{"formula": "Na2TaNbTe4", "sg": "P-6m2", "xc": "r2SCAN+rVV10", "theoretical density [g cm⁻³]": 6.91, "cohesive energy of the solid [eV atom⁻¹]": 4.09}
{"formula": "Y3Ni", "sg": "Pnma", "xc": "a learned potential", "energy difference E(lowest other structure found) − E(crystal) with both relaxed by an ML potential instead of DFT [meV per atom]": 17}